Within optB88-vdW//rev-vdW-DF2, the reaction CH2CH* → CH2C* + H* on Si-terminated ZrSi2(021) (axes c < a < b) (remark: the same calculation in rev-vdW-DF2 missed its lab check) is found to have an E_TS − E_IS, with the adsorbed reactant as initial state of 0.95 eV. the reaction CF3C(O)2CHC(CF3)O* → CF2C(O)CHC(CF3)(O)O* + F* on Cu(111) was studied in r²SCAN+rVV10//rev-vdW-DF2 (remark: the same calculation in rev-vdW-DF2 missed its lab check), where its E_TS − E_IS, with the adsorbed reactant as initial state equals 1.08 eV. the reaction AlH2(N(CH3)3)* → AlH(N(CH3)3)* + H* on Al-terminated γ-TiAl(110) was studied in rev-vdW-DF2 (remark: this method missed its lab check), where its E_TS − E_IS, with the adsorbed reactant as initial state equals 0.16 eV. the dissociation of adsorbed CF2 into adsorbed CF and F on Co(0001) was studied in r²SCAN+rVV10//rev-vdW-DF2 (remark: the same calculation in rev-vdW-DF2 missed its lab check), where its E_TS − E_IS, with the adsorbed reactant as initial state equals 0.27 eV.